{"compound": "SnO (tin(II) oxide)", "space_group": "Pmn2_1, #31", "system": "nanosheet, number of layers: 1", "method": "PBE+D3(BJ)", "ionisation energy [eV]": 5.40, "measured": "SnO (P4/nmm): ionisation energy = 4.65 eV (film, p-type, measured in air, photoelectron spectroscopy in air)"}
{"compound": "CaMgO4", "space_group": "P21/c", "method": "GGA-PBEsol", "lowest Γ-point phonon frequency excluding acoustic modes (imaginary reported as negative) [cm⁻¹]": 99.80}
{"compound": "ordered Sc0.5Al0.5N(110) surface", "space_group": "P4/mmm, #123", "system": "8.7-Å-thick slab", "method": "GGA-PBEsol", "ionisation energy [eV]": 3.74}
{"compound": "GeSb2S4", "space_group": "R3m, #160", "method": "LDA", "K0 [GPa]": 51}